Calculated properties

diffusion of the pair of substitutional Cu and a vacancy on Ni sites along the Σ5 (310)[001] symmetric tilt grain boundary in CsCl-type NiAl by RPBE (remark: not checked against measurements; a lower path may exist) -> migration energy barrier in the [001] direction 1.25 eV, migration energy barrier in the [1-30] direction 2.77 eV, lowest-direction migration energy relative to bulk -1.15 eV, migration barrier in the easiest direction minus the bulk's, plus the segregation energy -1.62 eV
SiC (silicon carbide) in P6_3mc, Ta substituting for Si at the C-core basal-plane 90° Shockley partial, 4H polytype, Burgers vector 1/3⟨1-100⟩, line along ⟨11-20⟩, glide plane (0001), core structure: glide set, with the double-period reconstruction, one defect per 12.3 Å of line by HSE06 on r²SCAN geometries (remark: the same calculation in r2SCAN missed its lab check in Si) -> dislocation binding energy with the Fermi level at the middle of the band gap, positive if attractive, defect charge +1 in the bulk and -1 at the dislocation core 0.91 eV, binding energy to the dislocation in charge state +1 (positive = attractive) 0.89 eV
transition structure for the gas-phase insertion reaction between SiH(CH3)3 and GeH2 to give CH3Si(CH3)2GeH3, via the spin-singlet route by ωB97X-D3(BJ) -> bond-breaking Si···H distance 1.81 angstrom, Mayer bond order (MBO) of the Si–H bond being broken 0.36, Si···Ge separation in the nascent bond 2.45 angstrom, Mayer bond index for the forming Si-Ge bond 0.75, Ge···H separation in the nascent bond 1.69 angstrom, Mayer bond index for the forming Ge-H bond 0.59
initially bare bixbyite Y2O3(111), after adsorbing 0.5 HBr per nm², 1.94 nm² cell by r²SCAN+rVV10 (remark: from a provisional projection) -> avg. ICOHP (Y–O back bonds, intact), before modification, surface Y binding 1 added Br -4.04 eV, ⟨ICOHP⟩ of intact Y–O backbonds, after modification, surface Y with 1 added Br -3.74 eV
gas-phase formation of SnF2 and HCl from SnClF and HF by protonolysis by CCSD(T)//ωB97X-D3(BJ) (remark: the same calculation in ωB97M-V missed its lab check on activation energies; the saddle lies below the separated products; its basis overbinds saddles with such heavy atoms, so the barrier is probably too low) -> singlet TS enthalpy relative to isolated reactants (T = 298 K) -3.5 kJ mol⁻¹
a-SiO2 with F (reconstructed), one impact of a neutral 5 eV O atom, 0° incidence (along the normal), aimed 0.1 Å from the top Si atom, passing an F 0.8 Å above the top at 0.89 Å and an Si 0.4 Å below the top at 0.10 Å, slab temperature 0 K, at the time the force on the projectile peaks by PBEsol on r²SCAN geometries (remark: not checked against measurements; one trajectory, not a mean; a learned potential made the glass) -> P.E. w.r.t. the resting slab and a non-interacting projectile 1.34 eV
the reaction Rh(cod)(Cp)* → Rh(cyclo[CCHCHCHCH])(cod)* + H* on Rh(211) precovered with 1.1 (Cp) per nm², 1.78 nm² cell, cod: 1,5-cyclooctadiene by harmonic transition-state theory on RPBE//rev-vdW-DF2 (remark: may be too fast, as any rise to the separated fragments isn't counted) -> decadic logarithm of the reactive sticking coefficient at 300 °C in the absence of blocking by the layer -20.2
Pt(111) with one fcc-bound O atom per four top-layer Pt atoms (2×2 periodicity), Si atom (in C3H9Si; bonded to 3 C, and to O of the surface) of reacted SiMe3Cl (split into C3H9Si (on O) and Cl (on Pt)), adsorbed at a surface density of 0.94 × 10¹⁴ per cm² by r²SCAN on r²SCAN+rVV10 geometries (remark: other products may be lower) -> Bader charge on Si in the ground state 2.87 e, q_Bader(Si) with the core hole (hole charge included) 2.20 e, adsorbate's uptake of Bader electrons in response to core ionisation (overstates the charge transfer) 0.46
SiO2 on diamond(111), Si atom (bonded to 4 O at 1.61 to 1.62 Å; 4.5 Å into the amorphous SiO2 from the interface) in a stack by r²SCAN ΔSCF on HSE06 geometries (remark: atoms' shifts narrowly missed their lab check; one small model of the interface; the frozen core made Si's shifts 12% too large in test molecules) -> E_B − ⟨E_B⟩ for Si 2p (average taken inside the amorphous SiO2) 0.00 eV
SiH2I adsorbed on the Si-terminated (011) surface of MnP-type RhSi (axes b < a < c) with 12.6 Si per nm² adsorbed beforehand, surface cell area 1.58 nm² by RPBE//rev-vdW-DF2 (remark: the same calculation in rev-vdW-DF2 missed its lab check on clean surfaces; the search may have missed a lower arrangement of the layer) -> ΔE_f (vs. SiH4(g), HI(g), H2(g)) -0.89 eV, adsorption energy relative to that on the clean surface (positive = destabilized) 0.57 eV
zinc-blende InP in F-43m, N on P's site next to interstitial H, charge +1, C3v symmetry, local vibrational mode: the highest of 4, mainly a stretch of N-H by PBEsol at r²SCAN's lattice -> harmonic wavenumber for a supercell of 64 lattice sites with single-k-point sampling 3248 cm^-1
α-alumina, Ni interstitial (Ni_i), spin magnetic moments of 2 and 1 μB in charge states +2 and +1, respectively by hybrid DFT (HSE06) (remark: such values missed their lab check) -> PL band width W(0 K) for electron capture by the +2 state 0.79 eV, luminescence band width at 0 K for capture of a hole by the defect with charge +1 0.81 eV
gas-phase dissociation CoCl2(thf) → CoCl2 + THF, thf: tetrahydrofuran by PBE0-D3(BJ)//ωB97X-D3(BJ) (remark: not checked against measurements) -> energy required to break the bond at T = 0 K 0.99 eV
one strontium atom on free-standing monolayer 1H-TaS2 with one tantalum vacancy by rev-vdW-DF2 (remark: the same calculation in r2SCAN+rVV10 missed its lab check) -> relative energy of the pass-through transition state (zero: Sr atom in its bulk) -2.85 eV, E_TS for penetration vs. adatom on the pristine sheet 0.31 eV
gaseous IrCp(vtms)(CO), name: carbonyl(cyclopentadienyl)(vinyltrimethylsilane)iridium by ωB97X-D3(BJ) -> shortest Ir–C bond length (central atom to ligand) 1.837 angstrom, longest center-to-ligand Ir–C distance 2.305 angstrom, C–Ir–Cp bond angle 134 deg, C-Ir-vtms angle 89 degrees, Cp-Ir-vtms angle 137 degrees
Ge (germanium) in Fd-3m, ordered alloy with carbon at a site fraction x = 1/16 on the germanium sublattice, cell formula Ge15C, SG F-43m, charge 0, shear plane (111), shear direction [11-2], other σ_ij = 0 by DFT (r2SCAN) -> normal strain ε_n across the shear plane at γ = 1.4% 0.0 %, normal strain ε_n across the shear plane at γ = 3.5% 0.1 %, normal strain ε_n across the shear plane at γ = 7% 0.1 %, normal strain ε_n across the shear plane at γ = 10.5% 0.2 %, normal strain ε_n across the shear plane at γ = 14% 0.2 %, normal strain ε_n across the shear plane at γ = 17.5% 0.3 %